Calculated properties

gas-phase reaction Al(CH3CH(CH2)CH3)2Cp → AlH(CH3CH(CH2)CH3)Cp + CH3C(CH2)CH3 | CCSD(T)//PBE0-D3(BJ) (remark: the same calculation in ωB97M-V missed its lab check on main-group barriers) | ΔH‡(298 K), single step 137.6 kJ/mol